First-principles data

When a freestanding sheet of WMo2S4TeSe (strained -1.5% along both in-plane axes) is calculated with PBE0@PBE, the calculated VBM–CBM gap is 2.85 eV.